Computed values

additional O atom in a-W64B20N16, one structural model, bottleneck (highest saddle) of the easiest percolating pathway, distances to W: 1.97, 2.03, 2.18 Å by r2SCAN (remark: a learned potential made the glass) -> magnitude of the imaginary mode of O in a rigid host, lowest of three modes 248 cm-1, O local vibrational mode (LVM) frequency (middle of three, fixed host) 520 cm-1, highest of the three O vibrational frequencies with host atoms fixed 571 cm-1